Computed values

crystal, symmetry, method, ΔE_mix vs. I-4 Cd5S4Se and I-4 Zn5S4Se [meV atom⁻¹]
ZnCd4S4Se, P1, hybrid DFT (HSE06), 4.700
Zn4CdS4Se, I-4, hybrid DFT (HSE06), 4.972